Compound, Space group, Case, Method, ΔH_f (E_F = E_VBM + E_g/2) [eV]
Cs3Pr2PmS6, "C2/m, monoclinic", "Mn at the Pm position (Mn_Pm), growth conditions most conducive to defect formation", r2SCAN+rVV10 with HSE06 band edges, 1.31